With MS1, we obtain for Mo2TiSi3 (No. 38) an enthalpy of formation of -0.3 eV/atom. Calculations on ScBiO3 (C2/m) with GGA-PBEsol yield an enthalpy of formation of -2.4 eV/atom.